Simulation summary

DFT (r2SCAN) run on ordered Mg0.25Cd0.25Zn0.5Se(110) surface [I-42m] finished: surface energy = 0.4 J/m2
DFT (PBEsol) run on YRu3B2(11-21) surface [P6/mmm] finished: surface energy = 2.5 J/m2
DFT (r2SCAN) run on BaO3 [Aea2] finished: bulk modulus = 54 GPa
DFT (r2SCAN) run on CoPt8(211) surface [I4/mmm] finished: surface energy = 2.0 J/m2
DFT (r2SCAN) run on Co3GaAl3 [R-3m] (remark: the magnetic order is undecided) finished: largest atomic moment = 0.68 μB, magnetisation = 0.00 T, size of the spin polarisation at Fermi level = 0.00 %, lead of parallel spins over the best other order = -2 meV per magnetic atom
r2SCAN+rVV10 run on Nb2S9 [P-1] finished: lattice thermal conductivity in its best direction at 300 K by the Boltzmann equation in r2SCAN = 5.81 W/(m K)
PBEsol with the coupling to phonons run on CaTi2N3 [P-3m1] finished: Sommerfeld coefficient γ = 6.33 mJ/(mol K²)
G0W0 from r2SCAN, before the exciton run on CaMg2N2 [P-3m1] finished: theoretical band gap by G0W0, before the exciton = 3.77 eV
Boltzmann equation in r2SCAN, with Sn's mass set to 72.6 run on ZrSn2O6 [P-31m], temperature: 300, mass of: Sn, mass: 72.6 finished: mean lattice thermal conductivity at 300 K by the Boltzmann equation in r2SCAN, with one element's mass changed = 18.23 W/(m K), lattice thermal conductivity in its best direction at 300 K by the Boltzmann equation in r2SCAN, with one element's mass changed = 18.53 W/(m K), lattice thermal conductivity in its worst direction at 300 K by the Boltzmann equation in r2SCAN, with one element's mass changed = 17.64 W/(m K), ratio of the best direction's lattice thermal conductivity to the worst's at 300 K by the Boltzmann equation in r2SCAN, with one element's mass changed = 1.05, mean lattice thermal conductivity with one isotope of each element at 300 K by the Boltzmann equation in r2SCAN, with one element's mass changed = 18.62 W/(m K), mean width of the phonons, as a share of their frequency, at 300 K by the Boltzmann equation in r2SCAN, with one element's mass changed = 1.10 %
r2SCANh run on BaGe2O5 [Cmce] finished: net moment = 0.0 μB/atom
DFT (r2SCAN) run on RhGeS [P21/c], (001) surface finished: work function = 5.1 eV
DFT (r2SCAN) run on AgCu2SbS4(110) surface [Pmn21] finished: surface energy = 0.2 J/m2
hybrid DFT (HSE06) run on Sr2BeO3 [Cmce] finished: theoretical band gap = 5.5 eV
Meep, on r2SCAN+rVV10 with the gap of G0W0 from r2SCAN run on Pb2As3O6Br [P21/m], gap: G0W0, wavelength: 248, period: 100, width: 30, height: 150 finished: wire-grid extinction ratio at 248 nm = 0.3 dB, wire-grid transmittance at 248 nm = 99 %
DFT (r2SCAN) run on Mg2NiTa2O8(001) surface [C2/c] finished: surface energy = 1.3 J/m2
DD-RSH-CAM with spin-orbit coupling run on chalcopyrite ZnGeP2 [I-42d] finished: theoretical excess of the least direct gap over the band gap by DD-RSH-CAM = 0.12 eV
DFT (r2SCAN) run on Nb2MoB2(221) surface [P4/mbm] finished: surface energy = 3.4 J/m2
the Boltzmann equation for a metal (r2SCAN, scaled by Ziman's formula, with PBEsol's spin-orbit correction) run on Ti5GaSb3 [P63/mcm] finished: phonon-limited resistivity at 77 K by Ziman's formula in r2SCAN, with any correction for spin-orbit coupling = 10.40 μΩ cm
PBE0 run on KZrF5 [P21/c] finished: static permittivity = 6
DFT (r2SCAN) run on Ti3GaC(011) surface [Cmcm] finished: surface energy = 2.2 J/m2
optB86b-vdW run on In3Te4 [R-3m] finished: net moment = 0.0 μB/atom
DFT (r2SCAN) run on TlCuHfSe3 [Cmcm] finished: energy of formation = -1.0 eV/atom
r2SCAN+rVV10 run on Ba2GeP2 [P21/c], (22-1) surface finished: surface energy = 0.7 J/m2
DFT (r2SCAN) run on LaHf2Ir2 [I4/mmm] finished: theoretical band gap = 0.0 eV